First-principles data

With HSE12, we obtain for Zr5In3 (Fmmm) a DOS near EF (about ±0.2 eV) of 0.665 states/eV per atom. Calculations on a neutral Hf-on-Si antisite defect (Hf(Si)) (next to 3 Hf, 1 Nb, 9 Si and 1 Ti) in Hf2TiNbSi8 (C222, no. 21) (36-atom cell) with optPBE-vdW yield a DOS near EF (about ±0.4 eV) of 0.349 states/eV per atom. Calculations on Pb replacing Sb (Pb(Sb)) (site 1 of 2) in Ca8Sb5Te (I-4, no. 82) (1 in 10) with LAK (remark: doubtful: the average over energy may be far from the value at the Fermi level itself, and can even change the other way) yield a DOS near EF (about ±0.4 eV) of 0.319 states/eV per atom. Calculations on PdPbF6 (R-3m, no. 166) with r2SCAN meta-GGA yield a ΔHf of -1.94 eV per atom. With r2SCAN meta-GGA, we obtain for the (100) surface of In3NSb2 (I-4m2) (6.3 Å film) an electron affinity (EA) of 4.42 eV. Calculations on Ag2In2Sn (P4/mbm, no. 127) with PET-MAD-S 1.6 (machine-learned potential) (remark: doubtful: it relaxed to a cell whose proportions differ from the given one's by over 8%) yield an atomic volume of 22.0 A^3/atom. With optB88-vdW, we obtain for Hf2C (Fd-3m, no. 227) a calculated HOMO-LUMO energy gap ΔEHL of 0.000 eV. Calculations on Pd replacing Fe (Pd(Fe)) in Heusler MnFe2Si (1 in 16) with DFT (PBEsol) yield a DOS near EF (about ±0.4 eV) of 0.822 states/eV per atom, a DOS spin polarization near EF of 79.78 %, a cell spin magnetic moment of 26.01 Bohr magnetons and a highest spin magnetic moment among all atomic sites of 2.527 Bohr magnetons. Calculations on the (110) Sc3Ir2Sn surface (P4/mmm, no. 123) (8.8 Å film) with HSE06 hybrid DFT yield a calculated energy band gap of 0.00 eV. With r2SCAN meta-GGA, we obtain for SnGe6 (Imm2, no. 44) a DOS near EF (about ±0.4 eV) of 0.033 states/eV per atom. With vdW-DF2, we obtain for V7Ge (I4/mmm, no. 139) (remark: doubtful: it includes the strain energy of another functional's geometry) a ΔHf of 0.00 eV per atom. With HSE06 hybrid DFT, we obtain for a neutral N interstitial in W8Mo (I4/mmm) (27-atom cell, W-rich) (remark: doubtful: it includes the strain energy of another functional's geometry) an E_form of 1.59 eV. Calculations on Sr3BiO6 (R-3, no. 148) with r2SCAN+D3(BJ) yield a DOS near EF (about ±0.4 eV) of 0.960 states/eV per atom. Calculations on a neutral interstitial B atom (B(i)) in ZrCuAl (P-6m2, no. 187) (36-atom cell) with HSE06 hybrid DFT yield a DOS near EF (about ±0.4 eV) of 0.400 states/eV per atom. Calculations on the (100) Pu2Pt2In surface (P4/mbm, no. 127) (3.8 Å film) with optB86b-vdW (remark: not the ground state; doubtful: it includes the strain energy of another functional's geometry) yield a surface formation energy of 1.53 J/m2. With DFT-LDA, we obtain for the (11-20) ScCuIn surface (P63/mmc, no. 194) (9.0 Å film) (remark: doubtful: it includes the strain energy of another functional's geometry) a surface formation energy of 1.61 J/m2. With DFT-LDA, we obtain for Si replacing As (Si(As)) in La6As2P3Se (P-1, no. 2) (1 in 6) (remark: doubtful: it includes the strain energy of another functional's geometry) a substitution energy E_sub of 2.33 eV. Calculations on Nb replacing Cu (Nb(Cu)) in TiCu2Al (Fm-3m, no. 225) (1 in 16) with vdW-DF3-opt1 yield a DOS near EF (about ±0.4 eV) of 0.505 states/eV per atom. Calculations on Cu substituting for Mg in LiNbO3-type MgTiO3 (R3c) (1 in 8) with DFT (PBEsol) yield a cell spin magnetic moment of 1 Bohr magnetons and a highest spin magnetic moment among all atomic sites of 0.595 Bohr magnetons. With PET-OMat-S (machine-learned potential), we obtain for Fe replacing Ga (Fe(Ga)) (next to 4 N) in Ga5AlN4P2 (R3, no. 146) (1 in 10) a substitution energy E_sub of 1.72 eV. Calculations on ScFeSi (I4/mmm, no. 139) with r2SCAN meta-GGA yield a C33 of 181.1 GPa, a C44 of 52.75 GPa, an isotropic Poisson ratio (VRH) of 0.236, an aggregate compressional wave velocity VP of 6.828 km/s, a transverse elastic wave velocity in the polycrystal of 4.013 km/s and an elastic-constant Debye temperature TD of 531.2 K. Calculations on a neutral vacant Tl site (Va(Tl)) (site 2 of 3) in Pd13Tl9 (P-3m1, no. 164) (44-atom cell, Tl-rich) with r2SCAN meta-GGA (remark: doubtful) yield an E_form of 1.70 eV. Calculations on Lu3ScC2F4 (Cm, no. 8) with DFT (PBEsol) yield an atomic volume of 13.2 A^3/atom. Calculations on S replacing P (S(P)) in In3PSb2 (P-3m1, no. 164) (1 in 4) with r2SCAN meta-GGA yield a DOS near EF (about ±0.4 eV) of 0.452 states/eV per atom. Calculations on InGaSeTe (P3m1) with PET-MAD-S 1.6+D3(BJ) (machine-learned potential) yield a bulk modulus of 31 GPa. Calculations on Li replacing Cu (Li(Cu)) (site 2 of 5) in NiAg2Cu5 (R3m, no. 160) (5% Li) with r2SCAN+rVV10 yield a DOS near EF (about ±0.4 eV) of 0.414 states/eV per atom, a DOS spin polarization near EF of -26.49 % and a highest spin magnetic moment among all atomic sites of 0.523 Bohr magnetons. With r2SCAN+D3(BJ), we obtain for a neutral interstitial B atom (B(i)) in Sc3InHf2N6 (Pm, no. 6) (24-atom cell, from the pure elements) (remark: doubtful: it includes the strain energy of another functional's geometry) an E_form of 4.55 eV. With r2SCAN meta-GGA, we obtain for the (010) Y6RuRh5 surface (Cmmm, no. 65) (21.5 Å film) a surface formation energy of 1.45 J/m2. Calculations on Sn substituting for Tl in PdTl2F6 (Fm-3m) (1 in 8) with DFT (PBEsol) (remark: doubtful) yield a substitution energy E_sub of -0.34 eV. With r2SCAN meta-GGA, we obtain for a neutral vacant Al site (Va(Al)) in Al2Se3 (aluminium selenide) (I41md, no. 109) (30-atom cell) (remark: doubtful) a cell spin magnetic moment of 0.333 Bohr magnetons and a highest spin magnetic moment among all atomic sites of 0.065 Bohr magnetons. Calculations on the (110) orthorhombic nickel germanide surface (4.3 Å film) with DFT (PBEsol) yield a WF of 4.84 eV. With PET-OMat-S (machine-learned potential), we obtain for Ga2Al3N5 (C2/m, no. 12) a ΔHf of -0.76 eV per atom.